Crystal	Case	Method	Remark	Distance of closest approach at 1 eV [Å]	Distance of closest approach at 3 eV [Å]	Distance of closest approach at 10 eV [Å]	Distance of closest approach at 30 eV [Å]	Distance of closest approach at 100 eV [Å]
pair of neutral Ag and W atoms in vacuum	b = 0 trajectory on the lowest electronic state found, as a function of relative translational energy	scalar-relativistic r²SCAN	not checked against measurements; lacks spin-orbit coupling, which matters here	2.036	1.914	1.705	1.470	1.198